Simulation summary

formula & symmetry & system & method & remark & magnetization M [μB per atom] \\
\hline
OZr$_{3}$ & - & (11$\bar{2}$0)-oriented film, around 11 angstroms thick, outermost zirconium swapped out for titanium & HSE06 hybrid DFT & - & 0.4 \\
tetragonal UFeAs$_2$ & No. 129 & - & DFT (PBEsol) & doubtful & 0.1 \\
FeN$_{6}$Ti$_{5}$(010) surface & C2/m & thickness t = 4.5 Å & HSE06 hybrid DFT & not the ground state & 0.3 \\
CrHfMn$_{3}$Zr & R3m & - & DFT (PBEsol) & - & 0.3 \\
FePt3Ni4 & Immm & (010) surface, 5.6 Å film & r2SCAN+rVV10 & - & 1.0 \\
Co$_{2}$Ir$_{3}$W(110) surface & C2/m & thickness t = 10.1 Å & EV93 & - & 0.6 \\
AlCr & - & (110)-oriented film, around 11 angstroms thick, outermost aluminum swapped out for zinc & DFT-LDA & doubtful & 0.2 \\
Fe3Ir & Pmmn & (100) surface, 4.0 Å film & MS-PBEl & - & 2.3 \\
B$_{12}$Tb & Fm$\bar{3}$m & - & PBEsol+SOC & - & 0.4 \\
Co$_{3}$Fe$_{2}$Pd$_{3}$(11$\bar{2}$0) surface & P3m1 & thickness t = 4.0 Å & r2SCAN meta-GGA & - & 1.7 \\
FeCo6Ga5 & Cmmm & (010) surface, 6.0 Å film & r2SCAN meta-GGA & - & 0.7 \\
Al$_{4}$Co$_{5}$Cu$_{3}$Mn$_{4}$ & P$\bar{4}$3m & - & r2SCAN meta-GGA & - & 1.3 \\